DFT results

With r²SCAN, we obtain for the (001) surface of MnSiB (P21/m) a work function of 4.5 eV.
With r2SCAN+rVV10, we obtain for the (0001) surface of YSiI (P-3m1) a work function of 4.2 eV.